First-principles data

Task: estimate the r²SCAN result for the BaCu₂In (112̄0) surface (R3̄m, rhombohedral) (9.0 Å thick film).
Answer: work function 3.16 eV

Task: estimate the SevenNet-l3i5 (machine-learned potential) result for the Cr_Fe defect in B₄Co₂FeNi (Pm, monoclinic) (1-in-4 replacement).
Answer: substitution energy -0.03 eV

Q: What does r²SCAN give for C₄Mo₅N₄Ta₃ (Cm, monoclinic)?
A: The lattice constant a is 10.09 Å, the lattice constant b is 5.862 Å and the lattice constant c is 5.722 Å.

Q: What does DFT-LDA give for ordered Cs₀.₂₅Rb₀.₂₅K₀.₅CaSb (I4mm, tetragonal) (remark: doubtful: it includes the strain energy of another functional's geometry)?
A: The energy of mixing from RbKCa2Sb2 and CsKCa2Sb2 in the P4mm structure is 0.333 meV/atom.

Q: What does r²SCAN give for the neutral Va_Ir defect (next to 8 Ir and 4 Pt) in FeIr₆Pt (P4/mmm, tetragonal) (32-site supercell, all Δμ = 0 relative to the elemental phases)?
A: The defect formation energy is 0.96 eV.

Q: What does DFT-LDA give for AgGaP₂S₆ (C2, monoclinic)?
A: The onset of strong absorption (10 per μm) is 2.627 eV, the reflectance at 589 nm is 26.54 %, the refractive index at 589 nm is 3.115, the extinction coefficient at 589 nm is 0.168, the refractive index at 193 nm is 2.552 and the extinction coefficient at 193 nm is 2.071.

Task: estimate the optB88-vdW result for the AsCs₂F₆Rb (110) surface (Fm3̄m, cubic) (6.6 Å thick film).
Answer: ionization potential 5.40 eV

Q: What does TASK give for the (11-20) surface of CdAlAsSe (R3m) (8.2 Å film)?
A: The electron affinity is 3.02 eV.

Task: estimate the GGA-PBEsol result for Ir₂RhVY₂ (C2/m, monoclinic).
Answer: volume 17.3 Å³ per atom

Q: What does r²SCAN give for P substituting for O (site 2 of 2) in TlC4O2F2 (P-1) (12.5% P)?
A: The net spin moment of the cell is 1 μB and the largest spin moment on one atom is 0.320 μB.

Q: What does r²SCAN give for the Al₂NiTa (110) surface (P4/mmm, tetragonal) (8.0 Å thick film)?
A: The surface energy is 2.03 J/m².

Q: What does SevenNet-0 (machine-learned potential) give for the Rh_Ti defect in C11b PdTi₂ (1-in-18 replacement)?
A: The substitution energy is -0.86 eV.

Task: estimate the r2SCAN+D3(BJ) result for Al₂In₂N₃Sb (Pm, monoclinic).
Answer: density of states within about 0.4 eV of the Fermi level 0.130 states/eV per atom

Task: estimate the DFT-LDA result for SbTeTi (C2/m, monoclinic) (remark: doubtful: the average over energy may be far from the value at the Fermi level itself, and can even change the other way).
Answer: density of states within about 0.4 eV of the Fermi level 0.306 states/eV per atom

Q: What does HSE give for the Na_Zr defect (site 1 of 3) in C₅NbZr₅ (C2/m, monoclinic) (1-in-15 replacement)?
A: The density of states within about 0.4 eV of the Fermi level is 0.230 states/eV per atom.

Task: estimate the HSE result for a (001) film of Ir2O2F3 (about 11 Å thick (on the ordered crystal's own axes)).
Answer: calculated band gap 0.00 eV

Q: What does PET-MAD-S 1.6 (machine-learned potential) give for the Ta_Nb defect (site 3 of 3) in C₆Nb₃V₂W (Pm, monoclinic) (1-in-6 replacement)?
A: The substitution energy is -0.13 eV.

Task: estimate the GGA-PBEsol result for the Co₃La₃Sb (0001) surface (P6₃/m, hexagonal) (10.6 Å thick film).
Answer: mean distance to the nearest neighbour 2.485 Å, distance between the film's outermost nuclei 8.511 Å and shortest distance between two atoms 2.156 Å

Task: estimate the GGA-PBEsol result for the BCNa (112̄0) surface (P6₃/mmc, hexagonal) (5.6 Å thick film).
Answer: electron affinity 1.99 eV

Q: What does r2SCAN-L give for HfTi3Mo4C8 (P2/m)?
A: The density of states within about 0.4 eV of the Fermi level is 0.344 states/eV per atom.

Q: What does GGA-PBEsol give for the neutral Va_Al defect (site 2 of 6) in Al₆N₄PSb (Cm, monoclinic) (24-site supercell, all Δμ = 0 relative to the elemental phases)?
A: The defect formation energy is 1.37 eV.

Task: estimate the r²SCAN result for the Al₃Sc₅ (110) surface (P4/mmm, tetragonal) (4.4 Å thick film).
Answer: density of states within about 0.2 eV of the Fermi level 1.268 states/eV per atom

Task: estimate the r2SCAN+SOC result for Ga substituting for Pt (site 1 of 2) in Pt4Cu3 (I4/mmm) (1 in 20).
Answer: density of states within about 0.4 eV of the Fermi level 0.708 states/eV per atom

Task: estimate the optB86b-vdW result for a slab model of the (0001) surface of RuV₂ (approx. thickness: 13 Å, orientation: {111} (parent cubic basis)).
Answer: density of states within about 0.2 eV of the Fermi level 0.944 states/eV per atom